Computed values

Task: estimate the HSE06 (relaxed in HSE06) result for one H2O inserted into the amorphous In2O3 network as either an intact molecule or a pair of hydroxyls (at a site beside a void where it rests at charge 0 as two hydroxyls, with O bonded to In at 2.16 Å, In at 2.29 Å, In at 2.31 Å, and O bonded to In at 2.12 Å, In at 2.24 Å, In at 2.63 Å, Fermi level at the conduction band minimum, against water vapour) (remark: a learned potential made the glass; not checked against measurements, and a related check on crystals missed; without dispersion; one site in one model).
Answer: formation energy of the defect in the 0 charge state -1.46 eV

Q: What does HSE06 on r2SCAN geometries give for InGaZnO4 (R3m) containing 3.1×10²¹ cm⁻³ of Ti_Zn defects (25% of Zn sites) (crystal with Ga and Zn in separate layers, periodic array of neutral dopants, at the undoped r2SCAN lattice, no spin-orbit coupling) (remark: this method missed its lab check; dopant states pin the Fermi level, so the carrier count is an estimate)?
A: The optical effective mass for E ∥ c (pure host, rigid bands, equal electron count) is 1.05 m_e and the rigid-band optical mass m*_opt perpendicular to c of the undoped crystal at matched electron density is 0.510 m_e.